Calculated properties

According to ωB97M-V//r2SCAN+rVV10, the ligand transfer F* + SOCl2 → Cl* + SOFCl, which hands Cl to a top Si atom (originally bonded to 3 O and 1 F) on a-SiO2 with an areal fluorine density of 4.1×10¹⁴ cm⁻² (surface unit cell of 1.45 nm²) (remark: r2SCAN+rVV10 missed its lab check on barriers; one patch of a glass that a learned potential made; the surface is metastable, as it has a lower form) has an intrinsic barrier from the adsorbed state of 2.44 eV, a TS energy relative to separated reactants of 1.95 eV, a reverse barrier from the adsorbed products of 2.00 eV and an effective activation energy E_a,eff (largest uphill climb from any state to a later one, desorption included) of 2.44 eV. At the r²SCAN level, InAs (F-43m) with Sn on 6.25% of the As sites (1.1×10²¹ cm⁻³) (periodic array of neutral dopants, at the undoped r2SCAN+rVV10 lattice, no spin-orbit coupling) (remark: not checked against measurements) shows a free-hole count per dopant of 1.